Simulation summary

Crystal & Space group & System & Method & Remark & Result \\
\hline
wurtzite BeO & - & substitutional nitrogen on the oxygen site (N$_{O}$), neutral defect, S = 1/2, concentration 1 × 10²⁰ cm⁻³, directionally averaged & PBEsol (partly with r2SCAN force constants) + T-matrix and Boltzmann transport & the same calculation in r2SCAN missed its lab check; leaves out scattering by the defect's spin or reorientation & κ$_{lat}$ at 300 K with the defects modeled as pure mass disorder 366 W/(m·K); LTC at 300 K with the defect modelled solely by changes in interatomic force constants 187 W/(m·K) \\
polar orthorhombic (Pca21) Hf$_{0.5}$Zr$_{0.5}$O$_2$ with Ca on 3.12% of the cation sites and compensating vacancies on 1.56% of the O sites & - & (001) film with ε$_{xx}$ = ε$_{yy}$ = +3% in the film plane, one Zr$_{16}$Hf$_{15}$CaO$_{63}$ SQS supercell, homogeneous reversal, former spacer layers carrying the polarization afterwards and former polar layers acting as spacers & r2SCAN+rVV10 & - & mean anion displacement relative to the cations 0.457 Å; effective charge of an anion over its travel -1.83 e \\
Pca2₁ HfO$_2$ with 6.25% Ce on the cation sites & - & biaxially strained (+2%) (111) film, one Hf$_{30}$Ce$_2$O$_{64}$ special quasi-random supercell, monodomain state, direction 1 the long axis and direction 3 the polar axis, with P measured from fluorite & PBEsol & not checked against measurements & d$_{33}$,eff of a clamped film along the film normal -1.30 pm/V \\
Mg substituting for Li at a (11$\bar{2}$0)-oriented 180° domain wall in R3c LiNbO$_3$ & - & Y wall, defect charge +1 e, site (0.25, 0.25, 0.25) of the paraelectric rhombohedral parent cell, A$_{wall}$ = 82 Å² per defect & PBEsol on r2SCAN+rVV10 geometries & not checked against measurements & activation energy for motion of an equal area of pristine domain wall 0.172 eV \\
first transition state in the aqueous cleavage of the P-O bond of PO(OH)2-OPO(OH)2 (a cluster model of phosphosilicate glass) by F⁻ & - & 3 further explicit waters, etchant at 1 mol/L, associative path; at this point: P-F forms and H transfer & ωB97M-V/SMD//B3LYP-D4 & - & WBI(P–O_leaving) 0.58; net atomic charge of the phosphorus centre from intrinsic atomic orbitals 2.23 e; IAO partial charge of the leaving oxygen atom -0.96 e; Wiberg bond order of the P–F bond being formed 0.29 \\
nitrided SiO$_2$ on the (0001) and (000-1) faces of 4H-SiC & - & C atom (bonded to 4 Si at 1.78 to 1.88 Å; 3.5 Å from the defect's centre; 1.6 Å into the 4H-SiC from the interface at the Si face (0001) of 4H-SiC) at interstitial H (charge +1; 1.6 Å into the amorphous SiO2 from the interface at the Si face (0001) of 4H-SiC) in a stack & PBEsol ΔSCF on HSE06 geometries & atoms' shifts narrowly missed their lab check; one small model of the interface & C 1s binding energy shift with respect to the average in the interior of defect-free 4H-SiC 0.16 eV; C 1s binding energy shift due to initial-state effects, relative to the line averaged over the 4H-SiC interior before the defect is introduced 0.09 eV; core-hole screening component of the carbon 1s XPS shift from the mean peak position inside the 4H-SiC without the defect 0.07 eV \\
OH adsorbed on PtSi(011) with Si termination (axes b < a < c) & - & slab cell with a surface area of 1.58 nm² & r2SCAN+rVV10//rev-vdW-DF2 & not checked against measurements; lies above a mixture of thinner and denser layers in rev-vdW-DF2 & E$_f$ per adsorbate at 2.5 nm⁻² (average, referenced to H$_2$O(g) and H$_2$(g)) -1.73 eV \\
amorphous mixed oxide of indium, gallium and zinc in the atomic proportions 1:1:2 & - & O atom (bonded to 1 Ga and 3 Zn; 3.42 Å from the defect) at interstitial H (charge -1; as a hydroxyl; nearest metals Zn at 2.3 Å, Zn at 2.4 Å, In at 2.5 Å, Zn at 2.8 Å and Zn at 3.1 Å) & r2SCAN & such values missed their lab check; a learned potential made the glass; metals trap two of the electrons, and in HSE06 such forms are almost never as stable as charge +1 & C_Q (e²qQ/h) of ¹⁷O 2.15 MHz; asymmetry parameter of the nuclear quadrupole interaction 0.87 \\
amorphous mixed oxide of indium, gallium and zinc in the atomic proportions 5:1:3 & - & O atom (neighbours Ga at 1.84 Å (which has 5 O), In at 2.10 Å (5 O), In at 2.11 Å (5 O)), defect-free, melt-quenched sample 4, broadened by 1 eV, energy scale aligned to the experimental peak of ZnO & r2SCAN with a full core hole & not checked against measurements; a learned potential made the glass & peak absorption cross section at the oxygen K edge (1st peak out of 3) 0.98 Mb; peak absorption cross section at the oxygen K edge (2nd peak out of 3) 0.91 Mb; O K-edge absorption cross section at the 3rd of 3 peaks 0.83 Mb \\
m-ZrO$_2$ (001) slab in vacuum (P21/c, 7 cation layers) & - & nothing adsorbed on either face & LDA on r2SCAN+rVV10 geometries & not checked against measurements & surface energy σ (mean of both faces) 1.8 J/m²; excess energy over the monoclinic bulk crystal (space group P21/c) 440.9 meV per cation; magnitude of the vacuum-level step across the film 0.02 eV \\
surface step CH$_2$C(O)O* + O* → CHC(O)O* + OH* on the (111) face of rhodium & - & - & rev-vdW-DF2 & - & length of the breaking C-H bond in the transition state 1.50 Å; H–O distance in the transition state, forming bond 1.15 Å; magnitude of the TS imaginary frequency with the slab atoms held fixed 1200 cm^-1; q$_{ads}$(TS), net Bader charge -1.26 e; ZPE correction to the forward barrier -0.18 eV \\
β-Si3N4(0001) with 6.0 OH and 6.0 NH per nm², carrying the product of O-H* + MoF6 → O-MoF5* + HF & - & H2 adsorbed, in-plane cell area 1.50 nm² & optB88-vdW//r2SCAN+rVV10 & not checked against measurements; the slab has a lower form & E$_{ads}$ of the molecule (negative = bound) -0.07 eV \\
an extra Ru atom in amorphous GeSe2 & - & mean over cells' lowest sites & PBEsol on r2SCAN geometries & not checked against measurements; a learned potential made the glass; the guest binds to a flaw of the glass in some cells; charge or spin leaves the guest in some cells; inside a band & (+3/+2) thermodynamic transition level above the valence band edge -0.75 eV \\
Si(100)-(2×1):H with one H bonded to each Si of every dimer & - & gain peak (mostly the antisymmetric C-H stretch of CH2 bonded to C and Si) in the infrared difference spectrum (after less before, reacting groups only, field normal to the surface, 20 cm-1 line width) of the step Si-H* + Si(nPr)(OMe)3 → Si-Si(nPr)(OMe)2* + MeOH, 1.2 nm² per periodic cell & r2SCAN+rVV10 & not checked against measurements; this method's intensities are noisy on Si and Ge, and weak ones by twofold or more; the product may have lower forms & IR intensity increase ΔI per cell, as one line of the same peak height 13 km/mol \\
adsorbate-free Si(001)-(2×1) strained biaxially by +3.0% in the surface plane & - & reaction N (adatom) + Si (top layer) → N (top layer) + Si (adatom) (an adatom's exchange into the top layer), in-plane supercell area 2.51 nm² & transition-state theory on r2SCAN+rVV10 & not checked against measurements; a bare dimer is flat rather than buckled in some state; its electronic state is in doubt; on this stretched face a flat dimer may be lower & log₁₀ of the first-order rate constant for barrier crossing at 400 °C, in s⁻¹ 3.7; log₁₀ of the first-order rate constant for barrier crossing at 600 °C, in s⁻¹ 5.9; log₁₀ of the first-order rate constant for barrier crossing at 800 °C, in s⁻¹ 7.2; log₁₀ of the first-order rate constant for barrier crossing at 1000 °C, in s⁻¹ 8.1 \\
diamond-cubic Ge & - & substitutional vanadium atom, charge state -1, 2 unpaired electrons, free-carrier scattering neglected, defect concentration 1 × 10²⁰ cm⁻³ & HSE06 (partly with r2SCAN force constants) + T-matrix and Boltzmann transport & the same calculation in r2SCAN missed its lab check on dopants that give free carriers; leaves out scattering by the defect's spin or reorientation; from a small supercell, whose images affect the defect strongly & κ$_{lat}$ at 300 K with the defects modeled as pure mass disorder 64.5 W/(m·K); LTC at 300 K with the defect modelled solely by changes in interatomic force constants 40.2 W/(m·K) \\
amorphous mixed oxide of indium, gallium and zinc in the atomic proportions 10:1:1 & - & O atom (bonded to 3 In and 1 Ga at 2.00 to 2.41 Å), pristine structure from quench run 2 & LAK on r2SCAN geometries & such values missed their lab check; a learned potential made the glass & C_Q (e²qQ/h) of ¹⁷O 2.54 MHz \\
alpha-quartz SiO$_2$ & - & substitutional tellurium on the oxygen site (Te$_{O}$), ground-state configuration in each charge state & r2SCAN & not checked against measurements & (+1/0) thermodynamic transition level above the valence band edge 2.07 eV; shift per unit pressure of the (+1/0) defect level measured from the valence band edge, E$_T$ − E$_V$ 93 meV/GPa; pressure dependence of the (+1/0) level depth below E$_C$, d(E$_C$ − E$_T$)/dP 0 meV/GPa \\
wurtzite AlN alloyed with Sc at 33.3% of cation sites, with Sc filling contiguous (0001) planes in turn & - & Al$_{32}$Sc$_{16}$N$_{48}$ periodic cell, no epitaxial constraint, relaxed lattice, free of domain walls & LDA & - & piezoelectric modulus d$_{33}$ 12.5 pm/V; piezoelectric modulus d$_{31}$ -5.1 pm/V; piezoelectric modulus d$_{15}$ -5.6 pm/V; effective d33,f of a film clamped by its substrate, along c 7.16 pm/V \\
the gas-phase dissociation BH2(NCO) → BH(NCO) + H & - & - & CCSD(T)//ωB97X-D3(BJ) & not checked against measurements & energy required to break the bond at T = 0 K 4.37 eV \\
O-enriched TiN(001)/monoclinic HfO$_2$(010)/TiN(001) heterostructure (O excess of 7.5 nm⁻²) & - & O vacancy (2.1 Å into the monoclinic HfO2(010) from the electrode's outer plane; nearest its centre are O at 1.6 Å, O at 2.0 Å and Hf at 2.1 Å) in a stack & PBEsol on r2SCAN geometries & atoms' shifts narrowly missed their lab check; one small model of the interface; includes a wider rearrangement of the stack & defect-induced N 1s BE shift in the initial-state approximation (one atom, 2.6 Å from the defect center) 0.07 eV; defect-induced Hf 4f BE shift in the initial-state approximation (one atom, 2.6 Å from the defect center) -0.03 eV; defect-induced Ti 2p BE shift in the initial-state approximation (one atom, 3.0 Å from the defect center) 0.13 eV; defect-induced O 1s BE shift in the initial-state approximation (one atom, 3.0 Å from the defect center) 0.05 eV; defect-induced O 1s BE shift in the initial-state approximation (one atom, 3.2 Å from the defect center) -0.04 eV; defect-induced N 1s BE shift in the initial-state approximation (one atom, 3.3 Å from the defect center) -0.02 eV \\
Si2N2O & Cmc21 & As migration by the interstitial mechanism, path: the lowest for long-range travel along one line, charge -1 & r2SCAN & a rival form or path lies close; not checked against measurements & migration barrier at a hydrostatic volumetric strain of +1.5% 0.678 eV; migration energy at -1% strain under uniaxial stress along [100] 0.827 eV; migration energy at +1% strain under uniaxial stress along [100] 0.779 eV \\
an adlayer of acac on Si-terminated CoSi2(111) & - & 1.49 nm² cell, acac: acetylacetonate & rev-vdW-DF2 & not checked against measurements & E$_f$/adsorbate (mean) at 0.7 per nm², gas references CH$_4$, H$_2$O and H$_2$ 4.26 eV; E$_f$/adsorbate (mean) at 1.3 per nm², gas references CH$_4$, H$_2$O and H$_2$ 4.27 eV; E$_f$/adsorbate (mean) at 2.0 per nm², gas references CH$_4$, H$_2$O and H$_2$ 4.31 eV; E$_f$/adsorbate (mean) at 2.7 per nm², gas references CH$_4$, H$_2$O and H$_2$ 4.27 eV; E$_f$/adsorbate (mean) at 3.4 per nm², gas references CH$_4$, H$_2$O and H$_2$ 4.51 eV \\
diamond (C) & - & substitutional yttrium atom (Y$_{C}$), charge state -1, free-carrier scattering neglected, defect concentration 1 × 10²⁰ cm⁻³ & r2SCAN + T-matrix and Boltzmann transport & this method missed its lab check on dopants that give free carriers & average rate of phonon scattering by defects at 4 THz 1500 ns⁻¹; average rate of phonon scattering by defects at 6 THz 32 ns⁻¹; average rate of phonon scattering by defects at 8 THz 36 ns⁻¹; average rate of phonon scattering by defects at 12 THz 90 ns⁻¹; average rate of phonon scattering by defects at 16 THz 180 ns⁻¹; average rate of phonon scattering by defects at 24 THz 140 ns⁻¹ \\